Calculated properties

Compound, Space group, Theory, Result
NaSr4GaAs2Te3, P2/m, r²SCAN+rVV10, D_calc 4.63 g/cm3; cohesion energy 3.79 eV atom⁻¹
ZrAu, P4/nmm, r2SCAN, D_calc 12.01 g/cm3; ΔE vs. competing phases -17 meV atom⁻¹; cohesion energy 5.16 eV atom⁻¹; density of states at the Fermi level 0.52 per eV per atom
Hf2BiCsS6, Pnma, r²SCAN+rVV10, D_calc 5.71 g/cm3; ΔE vs. competing phases -1 meV atom⁻¹; cohesion energy 4.98 eV atom⁻¹
AlIrBr6, C2, r²SCAN+rVV10, D_calc 5.46 g/cm3; ΔE vs. competing phases -11 meV atom⁻¹; cohesion energy 3.33 eV atom⁻¹